DFT results

compound	symmetry	case	functional	remark	result
CdHg2SeTe2	P3m1	neutral vacant Hg site (next to 1 Se and 3 Te), 24-site supercell	DFT (PBEsol)	doubtful: the moment doesn't fit the electron count, so bands are partly filled on this k-mesh	total spin moment per cell 0.580 μ_B; maximum local spin moment 0.057 μ_B
LiPSe2	Cc	neutral P vacancy, under +2.4% of biaxial strain in the (100) plane (on the ordered crystal's own axes), 32-atom cell	revPBE	doubtful	total spin moment per cell 0.321 μ_B; maximum local spin moment 0.046 μ_B
H4AsF	P6_3mc	O-on-F substitution, 1 out of 6	DFT (r2SCAN)	-	total spin moment per cell 1 μ_B; maximum local spin moment 0.429 μ_B
MnZnS2	Cm	Al-on-Zn substitution, 1 out of 8	DFT (LDA)	doubtful	total spin moment per cell 0.084 μ_B; maximum local spin moment 3.879 μ_B
naquite (FeSi)	-	Co-on-Fe substitution, 12.5% Co-doped	DFT (PBEsol)	doubtful	total spin moment per cell 1.003 μ_B
chalcopyrite CuInS2	-	Mn-on-Cu substitution, 1 out of 8	revPBE	doubtful: the moment doesn't fit the electron count, so bands are partly filled on this k-mesh	total spin moment per cell 4.562 μ_B; maximum local spin moment 4.135 μ_B
ferroelectric NaNO2	-	C-on-N substitution, 25% C-doped	DFT (r2SCAN)	-	total spin moment per cell 1 μ_B; maximum local spin moment 0.296 μ_B
InGa2Al3N6	Pm	neutral Al vacancy (site 2 of 3), 24-atom cell	DFT (r2SCAN)	-	total spin moment per cell 3 μ_B; maximum local spin moment 0.595 μ_B
Cd3Zn3S4Se2	P3m1	Cu-on-Zn substitution (next to 4 S), 1 out of 9	DFT (PBE)	doubtful: the moment doesn't fit the electron count, so bands are partly filled on this k-mesh	total spin moment per cell 0.571 μ_B; maximum local spin moment 0.222 μ_B
FeCr2S4	Fd-3m	neutral interstitial S, 28-site supercell	DFT (r2SCAN)	doubtful: the result may owe much to the strain of another method's geometry	total spin moment per cell 9.899 μ_B
K2PtCl4	P4/mmm	S-on-Cl substitution, 1 out of 16	DFT (r2SCAN)	-	total spin moment per cell 1 μ_B; maximum local spin moment 0.333 μ_B
corundum-type In2O3	-	N-on-O substitution, 8.33% N-doped	DFT (r2SCAN)	-	total spin moment per cell 0.996 μ_B; maximum local spin moment 0.569 μ_B
Cs3HF2	Immm	neutral vacant Cs site (site 2 of 2), 30-site supercell	MS2	-	total spin moment per cell 1 μ_B; maximum local spin moment 0.088 μ_B
Cd2SSe	P3m1	As-on-Se substitution, 1 out of 9	hybrid DFT (HSE06)	doubtful	total spin moment per cell 1 μ_B
spinel Ni2GeO4	-	neutral vacant Ni site, 28-site supercell	DFT (PBEsol)	-	total spin moment per cell 12.04 μ_B; maximum local spin moment 1.483 μ_B
In3GaTe2Se2	P3m1	neutral vacant Ga site, 32-site supercell	PBE+D3(BJ)	doubtful: the moment doesn't fit the electron count, so bands are partly filled on this k-mesh	total spin moment per cell 0.531 μ_B; maximum local spin moment 0.039 μ_B